First-principles data

[B3LYP-D4/C-PCM] first transition state in the aqueous oxidation of the Ge-Ge bond of GeH(OH)2-GeH3 (a cluster model of germanium) by H2O2 with HCl, 3 further explicit waters, etchant at 1 mol/L, its parts already together, multistep oxidation; at this point: Ge-O forms and 2 H transfers: Ge–Ge_LG distance (LG: leaving group) = 2.437 Å, absolute value of the imaginary frequency = 93 cm⁻¹, Ge···O distance for the bond being formed = 2.011 Å, ∠(incoming group···central atom–leaving group) = 101 °
[PBEsol ΔSCF on r2SCAN+rVV10 geometries] Mo(110), with half a layer of O in threefold hollows (2×1), C atom (bonded to 2 H and 2 C; one of 2 alike) of intact adsorbed BuOH, coverage 0.89 per nm² (remark: not checked against measurements; the hole is probably overscreened in this small cell): core-level C 1s binding-energy shift (relative to C bonded to 2 H and 2 C in gaseous BuOH, a mean over 2 such atoms, after adding the adsorbate-free surface's work function) = -0.23 eV
[HSE06+rVV10 on r2SCAN+rVV10 geometries] one Cs atom on free-standing monolayer GaS with one S vacancy in the upper face, where it lands from above, in a periodic sheet of 63 atoms: highest occupied molecular orbital (HOMO) energy with respect to the vacuum on the atom's side of the sheet = -3.87 eV, ε_LUMO relative to E_vac on the atom's side = -2.99 eV
[DD-PBE0 on HSE06 geometries] sapphire (Al2O3), nearest-neighbor La_Al–Ga_Al pair, charge +1, spin 1/2, about C1 symmetry, nucleus: Al with 6 O at 1.85 to 1.98 Å, 1.87 Å from the atom with the most spin: ²⁷Al nuclear quadrupole coupling constant (NQCC) = -2.01 MHz, net unpaired spin inside the atomic Voronoi polyhedron = -0.006 electrons
[rev-vdW-DF2 with HSE06 band edges] rhombohedral Bi2Te3 in R-3m, interstitial P, with the pure elements as reservoirs (remark: a lower state may be missing; not checked against measurements): energy of defect formation with the Fermi level at the gap centre = 1.71 eV, favoured charge state with the Fermi energy at the middle of the band gap = 3 e
[r2SCAN with half a core hole] amorphous In-Ga-Zn oxide (In:Ga:Zn = 1:1:2), O atom (neighbours Zn at 1.95 Å (which has 4 O), Ga at 1.98 Å (5 O), Zn at 2.08 Å (4 O), In at 2.48 Å (6 O)), defect-free, quenched sample 6, 1 eV broadening, energy scale calibrated to ZnO's measured peak (remark: such values missed their lab check; a learned potential made the glass): X-ray absorption onset E_onset at the O K edge (0.25 Mb criterion) = 532.04 eV, O K-edge XAS centroid (528–548 eV) = 538.57 eV, location of the 1st of 2 maxima in the O K-edge absorption cross-section = 534.7 eV, energy of the 2nd of 2 peaks in the O K-edge XANES = 545.2 eV
[transition-state theory on PBEsol with r2SCAN+rVV10's prefactor] single W adatom on the Cu(111) surface whose outermost layer is one-quarter Si (remark: not checked against measurements; functionals disagree on its spin; the added element's arrangement is assumed; the prefactor is assumed, and may be tenfold off): Γex per path for adatom exchange with a surface atom at 25 °C = 8.2 s⁻¹, Γex per path for adatom exchange with a surface atom at 100 °C = 2000 s⁻¹, Γex per path for adatom exchange with a surface atom at 250 °C = 1e+06 s⁻¹, Γex per path for adatom exchange with a surface atom at 400 °C = 3.4e+07 s⁻¹
[DFT (r2SCAN)] amorphous InZnO_x (In/Zn = 2/1), O atom (bonded to 3 In and 1 Zn; 2.97 Å from the defect) at two interstitial H from a split H2 (charge 0; as one H on metal and a hydroxyl; the metals nearest to either H are Zn at 1.8 Å, In at 2.0 Å, Zn at 2.5 Å, In at 2.6 Å and In at 2.6 Å) (remark: such values missed their lab check; a learned potential made the glass): electric quadrupole coupling constant C_Q of the O-17 nucleus = -2.25 MHz, asymmetry ηQ of the quadrupole coupling tensor = 0.43
[HISS + transition-state theory with a kT/h prefactor] a regular Si-N bond near the interface of nitrided SiO2 on Si(001), 0.0 Å into the amorphous SiO2 from interface 2, total charge 0, reaction: Si-N + H2 → Si-H + H-N (remark: one path at one site in one model; not checked against measurements): common logarithm of the forward rate coefficient in s⁻¹, with zero-point correction, at 125 °C = -10.7, common logarithm of the forward rate coefficient in s⁻¹, with zero-point correction, at 400 °C = -0.8, decadic logarithm of the ZPVE-corrected rate constant of the reverse reaction in s⁻¹ at 125 °C = -3.7, decadic logarithm of the ZPVE-corrected rate constant of the reverse reaction in s⁻¹ at 400 °C = 3.3
[HSE06 ΔSCF on r2SCAN+rVV10 geometries] Ta2O5 (amorphous, 4.7 surface OH per nm²), C atom (in C8H26HfN4; bonded to 3 H and N; C-N 1.46 Å) of reacted Hf(NMe2)4 (turned into C8H26HfN4 (with H2 from the slab, on O)), adsorbate coverage of 0.79 per nm² (remark: its lab check passed, but had no case like this; one small patch, and a learned potential made the glass; the surface is metastable, as it has a lower form; other products may be lower): C 1s binding energy (referenced to the vacuum level of the adsorbate-free surface, calibrated to one measured line) = 289.85 eV
[DFT-PBEsol] (101)-oriented alpha-cristobalite SiO2 with 4.9 Q3 Si-OH surface sites per nm², band of the Hf-N stretch of NH2 bonded to Hf and N (one mode per cell) at the reacting site after the step O-HfCl3* + N2H4 → O-HfCl2(NHNH2)* + HCl (earlier: HfCl4 binds at O-H and loses Cl as HCl), cell area 1.6 nm² (remark: another conformer than in r2SCAN+rVV10; the product may have lower forms): average interatomic distance in the bonds that stretch = 2.272 Å
[r2SCAN+rVV10 on rescaled rev-vdW-DF2 geometries] Si-terminated ZrSi2(021) with subsurface interstitial C, with c < a < b, 1.6 carbon atoms per square nanometre, lowest-energy site up to 2.58 Å beneath the surface (remark: the same calculation in rev-vdW-DF2 missed its lab check on pure metals; a host atom moved far off its site): carbon absorption energy from CH4 gas with release of 2 H2 to the gas phase (positive = endothermic) = 2.36 eV, energy relative to adsorbed C = 0.78 eV
[r2SCAN+rVV10] hydroxylated monoclinic HfO2(001), with 7.6 bridging OH per nm², reaction O-H* + O-Mg(C5H5)* → (O)2Mg* + CpH (later ligand exchange; following O-H* + MgCp2 → O-Mg(C5H5)* + CpH; the grafted Mg is bonded to two O and one OH of the surface), 1.06 nm² cell (remark: this method missed its lab check on barriers): Ea = 1.38 eV, reverse barrier height measured from the adsorbed product state = 0.21 eV
[DD-r2SCAN] diamond cubic Si, nearest-neighbor Se_Si–Au_Si pair, lowest formation energy configuration for each q: lowest eigenvalue of the elastic dipole tensor in charge state 0 (positive for lattice expansion) = -0.3 eV, intermediate eigenvalue of the elastic dipole tensor in charge state 0 (positive for lattice expansion) = 7.2 eV, largest principal value of the elastic dipole tensor in charge state 0 (positive for lattice expansion) = 8.5 eV
[PBEsol ΔSCF on r2SCAN+rVV10 geometries] TiO2(101) (anatase, clean surface), S atom (bonded to H and C, and to Ti of the surface) of intact adsorbed MeSH, adsorbate coverage of 0.86 per nm² (remark: not checked against measurements): core-level S 2p3/2 binding-energy shift (relative to S bonded to H and C in gaseous MeSH) = -0.30 eV
[hybrid DFT (HSE06)] α-quartz GeO2 in P3121, F on O's site next to a vacancy of O, charge 0, spin 1/2, about C1 symmetry, nucleus: O with 2 Ge at 1.73 to 1.78 Å, 1.78 Å from the atom with the most spin, the higher in isotropic coupling's size of 2 such (remark: this charge is never the stable one): isotropic hyperfine parameter a for ¹⁷O = -58.6 MHz, ¹⁷O anisotropic hfi parameter (A∥ − a)/2 = -12.2 MHz, ¹⁷O NQCC = -7.18 MHz, asymmetry of the EFG tensor = 0.64, net unpaired spin inside the atomic Voronoi polyhedron = 0.074 electrons, s-projected spin magnetization within the atom's PAW sphere = 0.007 electrons
[PBEsol ΔSCF on r2SCAN geometries] W(110)/m-HfO2(010)/W(110) (+5.6 O/nm²), O atom (bonded to 2 Hf at 2.05 to 2.17 Å and 2 W at 2.08 to 2.34 Å; 2.4 Å from the defect's centre; 1.8 Å into the monoclinic HfO2(010) from the electrode's outer plane) at interstitial H (1.3 Å outside the electrode's outer plane) in a stack (remark: atoms' shifts narrowly missed their lab check; one small model of the interface; the shift's zero is unsure by a few tenths of an eV): O 1s binding energy shift referenced to the average in defect-free monoclinic HfO2(010) at 3–5.5 Å from the metal = 0.10 eV, initial-state O 1s binding-energy shift with respect to the mean peak position 3–5.5 Å from the metal in monoclinic HfO2(010) without the defect = 0.64 eV, final-state contribution to the O 1s core-level shift relative to the average line 3 to 5.5 Å from the metal in defect-free monoclinic HfO2(010) = -0.54 eV
[rev-vdW-DF2] O absorbed interstitially beneath the Ni-terminated (100) surface of δ-phase Ni2Si, lattice setting b < a < c, 1.9 × 10¹⁴ O atoms/cm², most stable site at depth ≤ 2.15 Å (remark: this method missed its lab check on pure metals; a whole plane shifted sideways, so it may depend on the slab's size): energy relative to adsorbed O = 2.24 eV
[DFT (r2SCAN)] W in Im-3m, periodically ordered alloy containing 1 Zr_W per 16 W lattice sites, W15Zr (Pm-3m), neutral cell, [100] uniaxial tension with lateral and shear stresses relaxed: elastic strain energy per atom under a tensile strain of 1% = 2.1 meV per atom, elastic strain energy per atom under a tensile strain of 2.5% = 12.8 meV per atom, elastic strain energy per atom under a tensile strain of 5% = 47.5 meV per atom, elastic strain energy per atom under a tensile strain of 7.5% = 97.7 meV per atom, elastic strain energy per atom under a tensile strain of 10% = 159.0 meV per atom, elastic strain energy per atom under a tensile strain of 12.5% = 227.0 meV per atom
[r2SCAN+rVV10//rev-vdW-DF2] the reaction Al(N(CH3)2)3* → Al(N(CH3)2)2* + N(CH3)2* on Al-terminated θ-CuAl2(001) precovered with 8.2 Cl per nm², 1.83 nm² cell (remark: the same calculation in rev-vdW-DF2 missed its lab check on clean surfaces' barriers; the surface itself rearranges; the layer rearranges into a higher form than its reference, and a lower one may exist; getting through the layer probably has a higher barrier; only an estimate, as no saddle converged; it binds differently on the clean surface): change in apparent activation energy relative to the clean surface, both measured from the gas phase = 2.34 eV
[optB88-vdW//rev-vdW-DF2] MoCl5(ads) → MoCl4(ads) + Cl(ads) on Si-terminated tetragonal MoSi2(112), CH3-precovered at 6.5 nm⁻², surface cell area 1.24 nm² (remark: the same calculation in rev-vdW-DF2 missed its lab check on clean surfaces' barriers; the layer has a lower arrangement that the search missed; the surface itself rearranges; may include a further rebuilding of the surface; any barrier to entering the layer is left out): ETS − E(gas-phase reactant) = -0.95 eV
[PW6B95-D3(BJ)//ωB97X-D3(BJ)] the gas-phase addition Mo((CH3)3CN)2Cl2 + SiH4 → MoH(SiH3NC(CH3)3)((CH3)3CN)Cl2 (remark: not checked against measurements): enthalpy of reaction at 298 K = -19.4 kJ/mol
[B3LYP-D4/C-PCM] TS1 structure on the aqueous-phase pathway for Si–O scission of Si(OSiH3)F2-OSiH3 (a molecular model of SiO2) by the OH⁻ anion, 1 further explicit water, etchant at 1 mol/L, associative path; at this point: Si-O forms and H transfer: length of the Si–O bond to the leaving group = 1.602 Å, absolute value of the imaginary frequency = 82 cm⁻¹, Si···O distance for the bond being formed = 2.678 Å, ∠(incoming group···central atom–leaving group) = 78 °
[harmonic transition-state theory on r2SCAN+rVV10//rev-vdW-DF2] the reaction IrCl(CO)3* → Ir(CO)3* + Cl* on Ir(111) precovered with 5.8 NH per nm², 1.03 nm² cell (remark: the same calculation in rev-vdW-DF2 missed its lab check on clean surfaces' barriers; a bond is so stretched that an adsorbate may be little more than its pieces; the layer rearranges into a higher form than its reference, and a lower one may exist; the saddle has no imaginary mode on a rigid slab; may be too fast, as any rise to the separated fragments isn't counted): log10(kf/s⁻¹) at 200 °C = 8.6, log10(kf/s⁻¹) at 300 °C = 9.3, log10(kf/s⁻¹) at 400 °C = 9.8